Formula  Symmetry  Case  Method  Remark  Result
tetragonal iron rhodium selenide FeRhSe₂  P-4m2, No. 115  atomically thin sheet, 2 ML  rVV10  -  N(E) within ~0.2 eV of EF 0.503 states/eV per atom
rock-salt ZrN  Fm-3m  -  PBEsol  -  N(E) within ~0.2 eV of EF 0.324 states/eV per atom; avg. Fermi velocity vF 10.40 10⁵ m/s
PdNi5  P-62m  (10-10) surface, 15.1 Å film  r2SCAN  -  N(E) within ~0.2 eV of EF 1.473 states/eV per atom; spin polarization near the Fermi level -80.98 %; largest local spin magnetic moment μ_spin 0.935 μ_B
(110)-oriented monoclinic intermetallic Ca₈RhAg₂ surface  C2/m, No. 12  10.0 Å thick film  PBEsol  -  N(E) within ~0.2 eV of EF 0.818 states/eV per atom
hexagonal zirconium(IV) telluride  P6₃mc, No. 186  atomically thin sheet, 3 ML  SOGGA  -  N(E) within ~0.2 eV of EF 0.331 states/eV per atom
(100)-oriented monoclinic intermetallic Mg₂Au₂Ag₃ surface  C2/m, No. 12  8.8 Å thick film  PBEsol  -  N(E) within ~0.2 eV of EF 0.311 states/eV per atom
TaRh2  Cmmm  (100) surface, 7.8 Å film  LDA  -  N(E) within ~0.2 eV of EF 0.871 states/eV per atom
intermetallic TiTaMoIr  -  (110) surface slab, ca. 9 Å thick, outermost iridium exchanged for cobalt  PBEsol  -  N(E) within ~0.2 eV of EF 0.776 states/eV per atom
Ba2ZnAl2  Immm  -  HSE06  -  N(E) within ~0.2 eV of EF 0.713 states/eV per atom
(100)-oriented monoclinic nickel germanide Ni₅Ge surface  C2/m, No. 12  14.7 Å thick film  PBEsol  -  N(E) within ~0.2 eV of EF 1.322 states/eV per atom; spin polarization near the Fermi level -38.29 %; largest local spin magnetic moment μ_spin 0.324 μ_B
(11-20)-oriented trigonal intermetallic BaLaAu₂Sn₂ surface  P-3m1, No. 164  7.2 Å thick film  vdW-DF-C09  -  N(E) within ~0.2 eV of EF 0.778 states/eV per atom
AlB2-type scandium diboride  -  -  LDA  -  N(E) within ~0.2 eV of EF 0.318 states/eV per atom; avg. Fermi velocity vF 5.901 10⁵ m/s
(311)-oriented cubic nickel disilicide surface  Fm-3m, No. 225  4.9 Å thick film  r²SCAN+rVV10  -  N(E) within ~0.2 eV of EF 0.404 states/eV per atom
(10-10)-oriented rhombohedral aluminum niobium carbide AlNbC₂ surface  R-3m, No. 166  9.0 Å thick film  HISS  -  N(E) within ~0.2 eV of EF 0.229 states/eV per atom
(110)-oriented tetragonal intermetallic WMoPd₄ surface  P4/mmm, No. 123  7.7 Å thick film  r²SCAN+SOC  -  N(E) within ~0.2 eV of EF 0.783 states/eV per atom
(001)-oriented cubic barium silver silicide BaAgSi surface  P2₁3, No. 198  10.2 Å thick film  r2SCAN  -  N(E) within ~0.2 eV of EF 0.563 states/eV per atom
monoclinic yttrium zinc silicide Y₃Zn₂Si₄  C2/m, No. 12  -  r²SCAN+D3(BJ)  -  N(E) within ~0.2 eV of EF 0.286 states/eV per atom
intermetallic Zr₂ZnAl  -  (100) surface slab, ~11 Å slab cut parallel to {110} of the tetragonal parent structure, with Ga occupying the outermost Al sites  PBEsol  -  N(E) within ~0.2 eV of EF 0.988 states/eV per atom
orthorhombic intermetallic ZrAu₃  Pmmn, No. 59  -  rev-vdW-DF2  -  N(E) within ~0.2 eV of EF 0.498 states/eV per atom
(101)-oriented tetragonal intermetallic Au₂Sn surface  I4/mmm, No. 139  10.2 Å thick film  SOGGA  -  N(E) within ~0.2 eV of EF 0.329 states/eV per atom
(110)-oriented tetragonal intermetallic Mg₂Hf₂Ti surface  I4/mmm, No. 139  8.5 Å thick film  r2SCAN  -  N(E) within ~0.2 eV of EF 0.951 states/eV per atom
(100)-oriented tetragonal intermetallic IrRh₃ surface  I4/mmm, No. 139  3.8 Å thick film  r2SCAN  -  N(E) within ~0.2 eV of EF 1.907 states/eV per atom
orthorhombic intermetallic CaYIr₂Ga  Imm2, No. 44  -  HSEsol  -  N(E) within ~0.2 eV of EF 0.437 states/eV per atom
ScPd2AgGa2  P-3m1  -  r²SCAN+D3(BJ)  -  N(E) within ~0.2 eV of EF 0.393 states/eV per atom
(10-10)-oriented hexagonal scandium niobium boride ScNb₂B₆ surface  P6/mmm, No. 191  4.6 Å thick film  LDA  -  N(E) within ~0.2 eV of EF 0.510 states/eV per atom
YCu3P2  C2/m  (001) surface, 19.0 Å film  HSEsol  -  N(E) within ~0.2 eV of EF 0.180 states/eV per atom
Fe3Co2Ni3  P4mm  (110) surface, 8.6 Å film  HSE06  -  N(E) within ~0.2 eV of EF 0.220 states/eV per atom; spin polarization near the Fermi level -23.49 %; largest local spin magnetic moment μ_spin 3.295 μ_B
intermetallic WPt₂Ni  -  (100) surface slab, ~10 Å slab cut parallel to the {110} planes of the tetragonal parent structure  WC  -  N(E) within ~0.2 eV of EF 0.735 states/eV per atom
intermetallic Zr₂TiCu  -  (110) surface slab, ca. 11 Å thick, outermost copper exchanged for manganese  r2SCAN  doubtful  N(E) within ~0.2 eV of EF 1.129 states/eV per atom
(10-11)-oriented rhombohedral intermetallic Pd₂Ni₃ surface  R-3m, No. 166  9.0 Å thick film  r²SCAN+rVV10  -  N(E) within ~0.2 eV of EF 0.958 states/eV per atom; spin polarization near the Fermi level -61.12 %; largest local spin magnetic moment μ_spin 0.955 μ_B
monoclinic platinum niobium telluride PtNb₂Te₆  C2/m, No. 12  atomically thin sheet, 2 ML  vdW-DF-C09  -  N(E) within ~0.2 eV of EF 0.265 states/eV per atom
intermetallic Rh₄Ni₅  -  (100) surface slab, approx. thickness: 8 Å, orientation: {110} (parent cubic basis), substitution: Fe for outermost Ni  PBEsol  -  N(E) within ~0.2 eV of EF 1.582 states/eV per atom; spin polarization near the Fermi level -15.90 %; largest local spin magnetic moment μ_spin 3.086 μ_B